{"formula": "Ru (21-30) grain boundary (structure 2) with S at interstitial site 1", "xc": "PET-MAD (a learned potential)", "segregation energy per defect [eV]": -1.42, "boundary energy [J/m²]": 0.869, "excess volume [Å]": 0.593}
{"formula": "Σ27(115) grain boundary in Cu with S at interstitial site 1 in a 3-fold supercell", "xc": "PET-MAD (a learned potential, grain ang: 18, relaxed ang: 14)", "segregation energy per defect [eV]": -0.438, "boundary energy [J/m²]": 0.641, "excess volume [Å]": 0.529}
{"formula": "Σ9(221) grain boundary in Cu with C in hole 1 and C for its roomy atom and its tight atom taken out", "xc": "r2SCAN (relaxing)", "segregation energy per defect [eV]": -1.38, "boundary energy [J/m²]": -1.61, "excess volume [Å]": 0.959, "specific resistance [fΩ m²]": 1.058}